amorphous SiO2 with an OH coverage of 4.1 nm⁻², etch step (*O)3Si(OH) + HCl(g) → (*O)2SiCl(OH) + *OH (HCl breaking the Si-O back bond), initial first coordination shell of one Si: four O neighbors at 1.60, 1.63, 1.64, 1.64 Å, in-plane cell area 1.45 nm² by ωB97M-V//r2SCAN+rVV10 (remark: r2SCAN+rVV10 missed its lab check on barriers; one patch of a glass that a learned potential made; one site of one small amorphous model; the surface is metastable, as it has a lower form) => activation barrier (from the adsorbed state) 1.44 eV, transition-state energy (relative to the separated reactants) 1.11 eV, reverse barrier 1.61 eV
Si(001)-(2×1):H surface with SB steps of the rebonded type, bare only at the reaction site, reaction SiH3CH3(g) → SiH2CH3* + H* (dissociative adsorption) at the two atoms of the upper terrace's last dimer (bare Si and bare Si), 4.73 nm² surface cell by rev-vdW-DF2//r2SCAN+rVV10 (remark: r2SCAN+rVV10 missed its lab check on barriers) => activation barrier (from the adsorbed state) 0.23 eV, transition-state energy (relative to the separated reactants) -0.10 eV, reverse barrier 2.01 eV, overall barrier (largest rise from any state to a later one) 0.23 eV